{"compound": "the aqueous cleavage of the In-O bond of InF2(H2O)-OIn(OH)2(H2O) (a cluster model of In2O3) by water", "system": "3 further explicit waters, in pure water, hydrolysis", "method": "ωB97M-V/SMD//B3LYP-D4", "remark": "this method missed its lab check; the metal has fewer neighbors than in many solids, so may react far more easily than its film; the metal may hold too few waters; ωB97M-V's barriers on metals are below measured ones; forms with a further bridge, which can be much lower, were left out", "gas-phase electronic part of the Gibbs energy barrier at 25 °C [kJ/mol]": 41.0, "continuum solvation part of the Gibbs energy barrier at 25 °C [kJ/mol]": 13.8, "zero-point part of the Gibbs energy barrier at 25 °C [kJ/mol]": -3.2, "thermal enthalpy part of the Gibbs energy barrier at 25 °C [kJ/mol]": -2.2, "entropic (-TΔS) part of the Gibbs energy barrier at 25 °C [kJ/mol]": 3.2}
{"compound": "cleavage of the Si–Cl bond by water, assisted by NH3, in the Si(SiH3)3–Cl cluster model of halogen-etched silicon in aqueous solution", "system": "associative attack at 1 molar etchant, with 3 more water molecules included explicitly", "method": "ωB97M-V/SMD//B3LYP-D4", "remark": "this method missed its lab check; rough, as its top isn't a saddle", "gas-phase electronic part of the Gibbs energy barrier at 25 °C [kJ/mol]": -39.9, "continuum solvation part of the Gibbs energy barrier at 25 °C [kJ/mol]": 9.5, "zero-point part of the Gibbs energy barrier at 25 °C [kJ/mol]": 6.3, "thermal enthalpy part of the Gibbs energy barrier at 25 °C [kJ/mol]": 1.1, "entropic (-TΔS) part of the Gibbs energy barrier at 25 °C [kJ/mol]": 52.4}
{"compound": "the aqueous cleavage of the Si-O bond of Si(OH)F2-OH by HF", "system": "3 further explicit waters, etchant at 1 mol/L, associative path", "method": "ωB97M-V/SMD//B3LYP-D4", "remark": "this method missed its lab check", "gas-phase electronic part of the Gibbs energy barrier at 25 °C [kJ/mol]": 25.7, "continuum solvation part of the Gibbs energy barrier at 25 °C [kJ/mol]": -47.2, "zero-point part of the Gibbs energy barrier at 25 °C [kJ/mol]": 4.6, "thermal enthalpy part of the Gibbs energy barrier at 25 °C [kJ/mol]": -1.0, "entropic (-TΔS) part of the Gibbs energy barrier at 25 °C [kJ/mol]": 49.7}
{"compound": "ethylenediamine-assisted hydrolysis of the Si–O bond in SiF3-OSi(OH)3 (SiO2 cluster model) in aqueous solution", "system": "associative attack at 1 molar etchant, with 3 more water molecules included explicitly", "method": "ωB97M-V/SMD//B3LYP-D4", "remark": "this method missed its lab check", "gas-phase electronic part of the Gibbs energy barrier at 25 °C [kJ/mol]": 64.2, "continuum solvation part of the Gibbs energy barrier at 25 °C [kJ/mol]": -22.4, "zero-point part of the Gibbs energy barrier at 25 °C [kJ/mol]": -4.0, "thermal enthalpy part of the Gibbs energy barrier at 25 °C [kJ/mol]": -0.7, "entropic (-TΔS) part of the Gibbs energy barrier at 25 °C [kJ/mol]": 1.8}
{"compound": "aqueous cleavage of the Al-F bond of [AlF(H2O)4-F]⁺ by F⁻", "system": "explicit solvation by 3 further H2O, 1 mol dm⁻³ etchant, mechanism in which the metal first coordinates the new ligand", "method": "ωB97M-V/SMD//B3LYP-D4", "remark": "this method missed its lab check; ωB97M-V's barriers on metals are below measured ones", "gas-phase electronic part of the Gibbs energy barrier at 25 °C [kJ/mol]": 54.1, "continuum solvation part of the Gibbs energy barrier at 25 °C [kJ/mol]": 8.8, "zero-point part of the Gibbs energy barrier at 25 °C [kJ/mol]": 0.5, "thermal enthalpy part of the Gibbs energy barrier at 25 °C [kJ/mol]": -3.3, "entropic (-TΔS) part of the Gibbs energy barrier at 25 °C [kJ/mol]": 5.5}
{"compound": "Si–Si scission by aqueous N(CH3)4⁺/OH⁻ in Si(OH)3-SiH3 (Si cluster model)", "system": "3 extra explicit H2O, [preassociated etchant] = 1 M, associative mechanism", "method": "ωB97M-V/SMD//B3LYP-D4", "remark": "this method missed its lab check", "gas-phase electronic part of the Gibbs energy barrier at 25 °C [kJ/mol]": 62.4, "continuum solvation part of the Gibbs energy barrier at 25 °C [kJ/mol]": -19.9, "zero-point part of the Gibbs energy barrier at 25 °C [kJ/mol]": 0.3, "thermal enthalpy part of the Gibbs energy barrier at 25 °C [kJ/mol]": -3.7, "entropic (-TΔS) part of the Gibbs energy barrier at 25 °C [kJ/mol]": 10.9}
{"compound": "OH⁻-mediated Si–O bond scission in the SiO2 model cluster Si(OH)F2-OSiH3 in water", "system": "associative attack at 1 molar etchant, with 3 more water molecules included explicitly", "method": "ωB97M-V/SMD//B3LYP-D4", "remark": "this method missed its lab check", "gas-phase electronic part of the Gibbs energy barrier at 25 °C [kJ/mol]": 46.6, "continuum solvation part of the Gibbs energy barrier at 25 °C [kJ/mol]": 18.0, "zero-point part of the Gibbs energy barrier at 25 °C [kJ/mol]": -5.6, "thermal enthalpy part of the Gibbs energy barrier at 25 °C [kJ/mol]": -3.1, "entropic (-TΔS) part of the Gibbs energy barrier at 25 °C [kJ/mol]": 6.2}
{"compound": "aqueous cleavage of the Ge-O bond of GeH2(SiH3)-OH (a cluster model of SiGe) by OH⁻", "system": "associative attack at 1 molar etchant, with 3 more water molecules included explicitly", "method": "ωB97M-V/SMD//B3LYP-D4", "remark": "this method missed its lab check", "gas-phase electronic part of the Gibbs energy barrier at 25 °C [kJ/mol]": -64.7, "continuum solvation part of the Gibbs energy barrier at 25 °C [kJ/mol]": 44.8, "zero-point part of the Gibbs energy barrier at 25 °C [kJ/mol]": 4.1, "thermal enthalpy part of the Gibbs energy barrier at 25 °C [kJ/mol]": -2.5, "entropic (-TΔS) part of the Gibbs energy barrier at 25 °C [kJ/mol]": 57.5}
{"compound": "Sc–O bond cleavage in Sc(OH)2(H2O)-OSc(OH)2(H2O) (a cluster model of Sc2O3) by H2O2 in aqueous solution with the reagent's O–O bond left intact", "system": "explicit solvation by 3 further H2O, 1 mol dm⁻³ etchant, mechanism in which the metal first coordinates the new ligand", "method": "ωB97M-V/SMD//B3LYP-D4", "remark": "this method missed its lab check; the metal has fewer neighbors than in many solids, so may react far more easily than its film; the metal may hold too few waters; ωB97M-V's barriers on metals are below measured ones; forms with a further bridge, which can be much lower, were left out", "gas-phase electronic part of the Gibbs energy barrier at 25 °C [kJ/mol]": -20.2, "continuum solvation part of the Gibbs energy barrier at 25 °C [kJ/mol]": 63.5, "zero-point part of the Gibbs energy barrier at 25 °C [kJ/mol]": -0.1, "thermal enthalpy part of the Gibbs energy barrier at 25 °C [kJ/mol]": -6.5, "entropic (-TΔS) part of the Gibbs energy barrier at 25 °C [kJ/mol]": 12.3}
{"compound": "cleavage by aqueous H3PO4 of the Si–N bond of Si(OH)2-NH in cyclic Si(OH)2NH(SiH2NH)2, a cluster model for silicon nitride", "system": "associative attack at 1 molar etchant, with 3 more water molecules included explicitly", "method": "ωB97M-V/SMD//B3LYP-D4", "remark": "this method missed its lab check; ωB97M-V's Si-N barriers are far below those from measured etch rates", "gas-phase electronic part of the Gibbs energy barrier at 25 °C [kJ/mol]": -71.4, "continuum solvation part of the Gibbs energy barrier at 25 °C [kJ/mol]": 23.8, "zero-point part of the Gibbs energy barrier at 25 °C [kJ/mol]": 16.5, "thermal enthalpy part of the Gibbs energy barrier at 25 °C [kJ/mol]": -4.8, "entropic (-TΔS) part of the Gibbs energy barrier at 25 °C [kJ/mol]": 66.3}
{"compound": "Al–N bond rupture by aqueous HCl attack on the [Al(OH)3–NH2]⁻ cluster used to model AlN in alkali", "system": "reactants plus 3 explicit H2O, preformed etchant complex conc. 1 M, incoming group attaches to the metal first", "method": "ωB97M-V/SMD//B3LYP-D4", "remark": "this method missed its lab check; the metal has fewer neighbors than in many solids, so may react far more easily than its film; the metal may hold too few waters; ωB97M-V's barriers on metals are below measured ones", "gas-phase electronic part of the Gibbs energy barrier at 25 °C [kJ/mol]": 11.2, "continuum solvation part of the Gibbs energy barrier at 25 °C [kJ/mol]": 33.9, "zero-point part of the Gibbs energy barrier at 25 °C [kJ/mol]": -5.0, "thermal enthalpy part of the Gibbs energy barrier at 25 °C [kJ/mol]": 0.1, "entropic (-TΔS) part of the Gibbs energy barrier at 25 °C [kJ/mol]": -0.7}
{"compound": "aqueous cleavage of the Si-Si bond of Si(BH3⁻)(SiH3)(OH)-SiH3 (a cluster model of silicon with boron) by HF2⁻", "system": "direct mechanism with no adduct intermediate, 3 additional explicit waters, etchant concentration 1 mol/L", "method": "ωB97M-V/SMD//B3LYP-D4", "remark": "this method missed its lab check; continuum solvation is poor at so high a charge", "gas-phase electronic part of the Gibbs energy barrier at 25 °C [kJ/mol]": 191.6, "continuum solvation part of the Gibbs energy barrier at 25 °C [kJ/mol]": -165.5, "zero-point part of the Gibbs energy barrier at 25 °C [kJ/mol]": 5.0, "thermal enthalpy part of the Gibbs energy barrier at 25 °C [kJ/mol]": 0.6, "entropic (-TΔS) part of the Gibbs energy barrier at 25 °C [kJ/mol]": 51.9}
{"compound": "aqueous cleavage of the Si-H bond of Si(OSiH3)2(SiH3)-H (a cluster model of silicon's native oxide) by water", "system": "microsolvated by 3 additional waters, in pure water, associative channel", "method": "ωB97M-V/SMD//B3LYP-D4", "remark": "this method missed its lab check", "gas-phase electronic part of the Gibbs energy barrier at 25 °C [kJ/mol]": 81.8, "continuum solvation part of the Gibbs energy barrier at 25 °C [kJ/mol]": -37.2, "zero-point part of the Gibbs energy barrier at 25 °C [kJ/mol]": -2.1, "thermal enthalpy part of the Gibbs energy barrier at 25 °C [kJ/mol]": -4.9, "entropic (-TΔS) part of the Gibbs energy barrier at 25 °C [kJ/mol]": 58.1}
{"compound": "the aqueous cleavage of the Sn-O bond of Sn(CH3)(OH)2-OSn(OH)2CH3 (a cluster model of a tin-oxo resist) by H3PO4", "system": "3 further explicit waters, etchant at 1 mol/L, a path on which the metal first binds the new group", "method": "ωB97M-V/SMD//B3LYP-D4", "remark": "this method missed its lab check; the metal has fewer neighbors than in many solids, so may react far more easily than its film; the metal may hold too few waters; ωB97M-V's barriers on metals are below measured ones; forms with a further bridge, which can be much lower, were left out", "gas-phase electronic part of the Gibbs energy barrier at 25 °C [kJ/mol]": -10.4, "continuum solvation part of the Gibbs energy barrier at 25 °C [kJ/mol]": 39.0, "zero-point part of the Gibbs energy barrier at 25 °C [kJ/mol]": -9.2, "thermal enthalpy part of the Gibbs energy barrier at 25 °C [kJ/mol]": -4.6, "entropic (-TΔS) part of the Gibbs energy barrier at 25 °C [kJ/mol]": 11.8}
{"compound": "HF2⁻-mediated Si–N bond scission in the SiCN model cluster Si(OH)3-NHCH3 in water", "system": "associative attack at 1 molar etchant, with 3 more water molecules included explicitly", "method": "ωB97M-V/SMD//B3LYP-D4", "remark": "this method missed its lab check; ωB97M-V's Si-N barriers are far below those from measured etch rates", "gas-phase electronic part of the Gibbs energy barrier at 25 °C [kJ/mol]": 81.7, "continuum solvation part of the Gibbs energy barrier at 25 °C [kJ/mol]": -69.6, "zero-point part of the Gibbs energy barrier at 25 °C [kJ/mol]": 5.8, "thermal enthalpy part of the Gibbs energy barrier at 25 °C [kJ/mol]": -3.1, "entropic (-TΔS) part of the Gibbs energy barrier at 25 °C [kJ/mol]": 7.2}
{"compound": "aqueous-phase silicon–germanium bond oxidation of Si(OSiH3)2(GeH3)-GeH3 (a model cluster for SiGe covered by its native oxide) with peracetic acid as the oxidizer", "system": "with 3 extra water molecules treated explicitly, 1 mol L⁻¹ etchant, oxidation via a multistep mechanism", "method": "ωB97M-V/SMD//B3LYP-D4", "remark": "this method missed its lab check; ωB97M-V's barriers for Ge and SiGe are far above those from measured etch rates", "gas-phase electronic part of the Gibbs energy barrier at 25 °C [kJ/mol]": 41.3, "continuum solvation part of the Gibbs energy barrier at 25 °C [kJ/mol]": -27.0, "zero-point part of the Gibbs energy barrier at 25 °C [kJ/mol]": 1.7, "thermal enthalpy part of the Gibbs energy barrier at 25 °C [kJ/mol]": -3.5, "entropic (-TΔS) part of the Gibbs energy barrier at 25 °C [kJ/mol]": 66.9}
{"compound": "oxidation of the Ge–Si bond in the SiGe cluster model GeH(SiH3)(OH)-SiH3 by H2O2 in aqueous solution", "system": "with 3 extra water molecules treated explicitly, 1 mol L⁻¹ etchant, oxidation via a multistep mechanism", "method": "ωB97M-V/SMD//B3LYP-D4", "remark": "this method missed its lab check; ωB97M-V's barriers for Ge and SiGe are far above those from measured etch rates", "gas-phase electronic part of the Gibbs energy barrier at 25 °C [kJ/mol]": -28.0, "continuum solvation part of the Gibbs energy barrier at 25 °C [kJ/mol]": 57.1, "zero-point part of the Gibbs energy barrier at 25 °C [kJ/mol]": 4.5, "thermal enthalpy part of the Gibbs energy barrier at 25 °C [kJ/mol]": -1.2, "entropic (-TΔS) part of the Gibbs energy barrier at 25 °C [kJ/mol]": 54.6}
{"compound": "HF-induced splitting of In(OH)2(H2O)-OIn(OH)2(H2O) (In2O3 model cluster) at its In–O bond under aqueous conditions", "system": "explicit solvation by 3 further H2O, 1 mol dm⁻³ etchant, mechanism in which the metal first coordinates the new ligand", "method": "ωB97M-V/SMD//B3LYP-D4", "remark": "this method missed its lab check; the metal has fewer neighbors than in many solids, so may react far more easily than its film; the metal may hold too few waters; ωB97M-V's barriers on metals are below measured ones; forms with a further bridge, which can be much lower, were left out", "gas-phase electronic part of the Gibbs energy barrier at 25 °C [kJ/mol]": 74.2, "continuum solvation part of the Gibbs energy barrier at 25 °C [kJ/mol]": -21.3, "zero-point part of the Gibbs energy barrier at 25 °C [kJ/mol]": 3.3, "thermal enthalpy part of the Gibbs energy barrier at 25 °C [kJ/mol]": -3.1, "entropic (-TΔS) part of the Gibbs energy barrier at 25 °C [kJ/mol]": 5.1}
{"compound": "Si-O scission by H2PO4⁻(aq) in Si(CH3)3-OSi(OH)3 (silylated oxide/low-k cluster model)", "system": "direct mechanism with no adduct intermediate, 3 additional explicit waters, etchant concentration 1 mol/L", "method": "ωB97M-V/SMD//B3LYP-D4", "remark": "this method missed its lab check", "gas-phase electronic part of the Gibbs energy barrier at 25 °C [kJ/mol]": -41.0, "continuum solvation part of the Gibbs energy barrier at 25 °C [kJ/mol]": 91.4, "zero-point part of the Gibbs energy barrier at 25 °C [kJ/mol]": 7.3, "thermal enthalpy part of the Gibbs energy barrier at 25 °C [kJ/mol]": -0.5, "entropic (-TΔS) part of the Gibbs energy barrier at 25 °C [kJ/mol]": 56.5}
{"compound": "Si-Si bond cleavage in SiH(SiH3)2-SiH3 (a cluster model of silicon) by HF in aqueous solution", "system": "direct mechanism with no adduct intermediate, 3 additional explicit waters, etchant concentration 1 mol/L", "method": "ωB97M-V/SMD//B3LYP-D4", "remark": "this method missed its lab check", "gas-phase electronic part of the Gibbs energy barrier at 25 °C [kJ/mol]": 124.2, "continuum solvation part of the Gibbs energy barrier at 25 °C [kJ/mol]": -43.3, "zero-point part of the Gibbs energy barrier at 25 °C [kJ/mol]": -7.8, "thermal enthalpy part of the Gibbs energy barrier at 25 °C [kJ/mol]": 4.0, "entropic (-TΔS) part of the Gibbs energy barrier at 25 °C [kJ/mol]": 42.1}
{"compound": "Si–C bond cleavage in the SiC or SiCO cluster model Si(CH2SiH3)(OH)2-CH2SiH3 by OH⁻ in aqueous solution", "system": "associative attack at 1 molar etchant, with 3 more water molecules included explicitly", "method": "ωB97M-V/SMD//B3LYP-D4", "remark": "this method missed its lab check", "gas-phase electronic part of the Gibbs energy barrier at 25 °C [kJ/mol]": 55.9, "continuum solvation part of the Gibbs energy barrier at 25 °C [kJ/mol]": 51.1, "zero-point part of the Gibbs energy barrier at 25 °C [kJ/mol]": 0.1, "thermal enthalpy part of the Gibbs energy barrier at 25 °C [kJ/mol]": -3.6, "entropic (-TΔS) part of the Gibbs energy barrier at 25 °C [kJ/mol]": 7.4}
{"compound": "the aqueous oxidation of the Si-Ge bond of SiH2(GeH3)-GeH3 (a cluster model of SiGe) by peracetic acid with HF", "system": "3 further explicit waters, etchant at 1 mol/L, its parts already together, one-step oxidation", "method": "ωB97M-V/SMD//B3LYP-D4", "remark": "this method missed its lab check; ωB97M-V's barriers for Ge and SiGe are far above those from measured etch rates", "gas-phase electronic part of the Gibbs energy barrier at 25 °C [kJ/mol]": 82.3, "continuum solvation part of the Gibbs energy barrier at 25 °C [kJ/mol]": -15.7, "zero-point part of the Gibbs energy barrier at 25 °C [kJ/mol]": -0.8, "thermal enthalpy part of the Gibbs energy barrier at 25 °C [kJ/mol]": 1.6, "entropic (-TΔS) part of the Gibbs energy barrier at 25 °C [kJ/mol]": 51.4}
{"compound": "the aqueous cleavage of the Si-Cl bond of SiH3-Cl by HF", "system": "3 further explicit waters, etchant at 1 mol/L, associative path", "method": "ωB97M-V/SMD//B3LYP-D4", "remark": "this method missed its lab check; rough, as its top isn't a saddle", "gas-phase electronic part of the Gibbs energy barrier at 25 °C [kJ/mol]": 252.6, "continuum solvation part of the Gibbs energy barrier at 25 °C [kJ/mol]": -254.9, "zero-point part of the Gibbs energy barrier at 25 °C [kJ/mol]": 4.9, "thermal enthalpy part of the Gibbs energy barrier at 25 °C [kJ/mol]": 4.9, "entropic (-TΔS) part of the Gibbs energy barrier at 25 °C [kJ/mol]": 28.6}
{"compound": "ethylenediamine-assisted hydrolysis of the Si–N bond in the silicon nitride cluster model Si(NHSiH3)2(OH)-NHSiH3 in aqueous solution", "system": "associative attack at 1 molar etchant, with 3 more water molecules included explicitly", "method": "ωB97M-V/SMD//B3LYP-D4", "remark": "this method missed its lab check; ωB97M-V's Si-N barriers are far below those from measured etch rates", "gas-phase electronic part of the Gibbs energy barrier at 25 °C [kJ/mol]": -17.4, "continuum solvation part of the Gibbs energy barrier at 25 °C [kJ/mol]": 6.7, "zero-point part of the Gibbs energy barrier at 25 °C [kJ/mol]": 11.0, "thermal enthalpy part of the Gibbs energy barrier at 25 °C [kJ/mol]": -5.4, "entropic (-TΔS) part of the Gibbs energy barrier at 25 °C [kJ/mol]": 68.5}
{"compound": "the aqueous cleavage of the Si-O bond of Si(OH)3-OB(OH)3⁻ (a cluster model of borosilicate glass) by HF2⁻", "system": "3 further explicit waters, etchant at 1 mol/L, associative path", "method": "ωB97M-V/SMD//B3LYP-D4", "remark": "this method missed its lab check; continuum solvation is poor at so high a charge", "gas-phase electronic part of the Gibbs energy barrier at 25 °C [kJ/mol]": 222.6, "continuum solvation part of the Gibbs energy barrier at 25 °C [kJ/mol]": -227.2, "zero-point part of the Gibbs energy barrier at 25 °C [kJ/mol]": 3.7, "thermal enthalpy part of the Gibbs energy barrier at 25 °C [kJ/mol]": -2.3, "entropic (-TΔS) part of the Gibbs energy barrier at 25 °C [kJ/mol]": 59.6}
{"compound": "wet-etch step in which HF and H3O⁺ in water jointly break the Si-O bond of the SiO2 cluster model Si(OSiH3)2(OH)-OSiH3", "system": "3 extra explicit H2O, [preassociated etchant] = 1 M, associative mechanism", "method": "ωB97M-V/SMD//B3LYP-D4", "remark": "this method missed its lab check", "gas-phase electronic part of the Gibbs energy barrier at 25 °C [kJ/mol]": -18.3, "continuum solvation part of the Gibbs energy barrier at 25 °C [kJ/mol]": 3.2, "zero-point part of the Gibbs energy barrier at 25 °C [kJ/mol]": 19.7, "thermal enthalpy part of the Gibbs energy barrier at 25 °C [kJ/mol]": -4.2, "entropic (-TΔS) part of the Gibbs energy barrier at 25 °C [kJ/mol]": 68.0}
{"compound": "Si(GeH3)2(OH)-H + HO2⁻ reaction (Si-H oxidation in water, cluster model of SiGe)", "system": "with 3 extra water molecules treated explicitly, 1 mol L⁻¹ etchant, oxidation via a multistep mechanism", "method": "ωB97M-V/SMD//B3LYP-D4", "remark": "this method missed its lab check; probably too high, as this functional overestimates saddles with a long O-O bond", "gas-phase electronic part of the Gibbs energy barrier at 25 °C [kJ/mol]": 37.0, "continuum solvation part of the Gibbs energy barrier at 25 °C [kJ/mol]": 26.5, "zero-point part of the Gibbs energy barrier at 25 °C [kJ/mol]": -2.9, "thermal enthalpy part of the Gibbs energy barrier at 25 °C [kJ/mol]": -4.2, "entropic (-TΔS) part of the Gibbs energy barrier at 25 °C [kJ/mol]": 13.5}
{"compound": "breaking of the Si-N bond of the SiN_x model cluster Si(NHSiH3)2F-NHSiH3 by the H3PO4/H3O⁺ pair in water", "system": "3 extra explicit H2O, [preassociated etchant] = 1 M, associative mechanism", "method": "ωB97M-V/SMD//B3LYP-D4", "remark": "this method missed its lab check; ωB97M-V's Si-N barriers are far below those from measured etch rates", "gas-phase electronic part of the Gibbs energy barrier at 25 °C [kJ/mol]": -69.2, "continuum solvation part of the Gibbs energy barrier at 25 °C [kJ/mol]": 25.3, "zero-point part of the Gibbs energy barrier at 25 °C [kJ/mol]": 9.8, "thermal enthalpy part of the Gibbs energy barrier at 25 °C [kJ/mol]": 1.1, "entropic (-TΔS) part of the Gibbs energy barrier at 25 °C [kJ/mol]": 53.6}
{"compound": "oxidation of the Ge–Si bond in the SiGe cluster model GeH(GeH3)(SiH3)-SiH3 by HO2⁻ in water", "system": "with 3 extra water molecules treated explicitly, 1 mol L⁻¹ etchant, oxidation via a multistep mechanism", "method": "ωB97M-V/SMD//B3LYP-D4", "remark": "this method missed its lab check; ωB97M-V's barriers for Ge and SiGe are far above those from measured etch rates", "gas-phase electronic part of the Gibbs energy barrier at 25 °C [kJ/mol]": -115.3, "continuum solvation part of the Gibbs energy barrier at 25 °C [kJ/mol]": 100.5, "zero-point part of the Gibbs energy barrier at 25 °C [kJ/mol]": 5.2, "thermal enthalpy part of the Gibbs energy barrier at 25 °C [kJ/mol]": 0.9, "entropic (-TΔS) part of the Gibbs energy barrier at 25 °C [kJ/mol]": 51.3}
{"compound": "H3PO4-induced splitting of Si(OSiH3)2F-OSiH3 (SiO2 model cluster) at its Si–O bond under aqueous conditions", "system": "associative attack at 1 molar etchant, with 3 more water molecules included explicitly", "method": "ωB97M-V/SMD//B3LYP-D4", "remark": "this method missed its lab check", "gas-phase electronic part of the Gibbs energy barrier at 25 °C [kJ/mol]": -103.4, "continuum solvation part of the Gibbs energy barrier at 25 °C [kJ/mol]": 78.2, "zero-point part of the Gibbs energy barrier at 25 °C [kJ/mol]": 13.9, "thermal enthalpy part of the Gibbs energy barrier at 25 °C [kJ/mol]": -5.3, "entropic (-TΔS) part of the Gibbs energy barrier at 25 °C [kJ/mol]": 73.7}
{"compound": "SiF3–CH3 + H3O⁺(aq) (Si–C acid hydrolysis, low-k OSG cluster model)", "system": "associative attack at 1 molar etchant, with 6 more water molecules included explicitly", "method": "ωB97M-V/SMD//B3LYP-D4", "remark": "this method missed its lab check; probably too high, as the hydronium must stay beside the bond", "gas-phase electronic part of the Gibbs energy barrier at 25 °C [kJ/mol]": 134.8, "continuum solvation part of the Gibbs energy barrier at 25 °C [kJ/mol]": -35.6, "zero-point part of the Gibbs energy barrier at 25 °C [kJ/mol]": 0.9, "thermal enthalpy part of the Gibbs energy barrier at 25 °C [kJ/mol]": -3.0, "entropic (-TΔS) part of the Gibbs energy barrier at 25 °C [kJ/mol]": 59.7}
{"compound": "Si-O hydrolysis step in acidic wet etching of SiO2 (modeled by the Si(OSiH3)2Cl-OSiH3 cluster) with aqueous H3O⁺", "system": "associative attack at 1 molar etchant, with 3 more water molecules included explicitly", "method": "ωB97M-V/SMD//B3LYP-D4", "remark": "this method missed its lab check; a lower path may exist; probably too high, as the hydronium must stay beside the bond", "gas-phase electronic part of the Gibbs energy barrier at 25 °C [kJ/mol]": 25.3, "continuum solvation part of the Gibbs energy barrier at 25 °C [kJ/mol]": 22.9, "zero-point part of the Gibbs energy barrier at 25 °C [kJ/mol]": 4.9, "thermal enthalpy part of the Gibbs energy barrier at 25 °C [kJ/mol]": -3.0, "entropic (-TΔS) part of the Gibbs energy barrier at 25 °C [kJ/mol]": 65.9}